Simulation summary

B<sub>3</sub>Si (space group Imma), Ni incorporated on the Si sublattice (Ni<sub>Si</sub>) (site 1 of 2), site fraction 1/8 | SOGGA11 (remark: doubtful: the moment doesn't fit the electron count, so bands are partly filled on this k-mesh) | net μ<sub>spin</sub> per cell 1.47 μB | largest single-site spin moment (m<sub>max</sub>) 0.623 μB